Calculated properties

Q: What does GGA-PBEsol give for 0.92 µm of Ga3InP4, doped to 1e15 cm⁻³?
A: The energy relative to the constituent binaries is 21.0 meV atom⁻¹.

Task: estimate the GGA-PBEsol result for the InAs system at a strain level of +0.6 percent.
Answer: energy relative to the constituent binaries 0.0 meV atom⁻¹

Task: estimate the GGA-PBEsol result for the InSb system at a strain level of −1.5 percent.
Answer: energy relative to the constituent binaries 0.0 meV atom⁻¹

Task: estimate the GGA-PBEsol result for 2H-GaN (thickness 5 µm, doping 1E17 cm⁻³).
Answer: energy relative to the constituent binaries 0.0 meV atom⁻¹

Task: estimate the GGA-PBEsol result for 1-micron-thick AlSb with 1E15/cm³ doping.
Answer: energy relative to the constituent binaries 0.0 meV atom⁻¹

Q: What does GGA-PBEsol give for 1.4-micron-thick AlGaAs2 with 1E15/cm³ doping?
A: The energy relative to the constituent binaries is 4.4 meV atom⁻¹.

Task: estimate the GGA-PBEsol result for 0.95-micron-thick AlGa3As4 with 1E15/cm³ doping.
Answer: energy relative to the constituent binaries 3.4 meV atom⁻¹

Q: What does GGA-PBEsol give for 0.8 µm of InP, doped to 1e16 cm⁻³?
A: The energy relative to the constituent binaries is 0.0 meV atom⁻¹.

Task: estimate the GGA-PBEsol result for 1.7-micron-thick Ga2AsP with 1E15/cm³ doping.
Answer: energy relative to the constituent binaries 8.4 meV atom⁻¹

Q: What does GGA-PBEsol give for a 4-µm-thick 3C-AlGaN2 drift layer with a doping concentration of 1 × 10¹⁶ cm⁻³?
A: The energy relative to the constituent binaries is 16.0 meV atom⁻¹.

Q: What does GGA-PBEsol give for the GaInAs2 system at a strain level of +1 percent?
A: The energy relative to the constituent binaries is 20.0 meV atom⁻¹.

Task: estimate the GGA-PBEsol result for SiC (wurtzite, doping 5E+16 cm⁻³, layer thickness 10 µm).
Answer: energy relative to the constituent binaries 0.6 meV atom⁻¹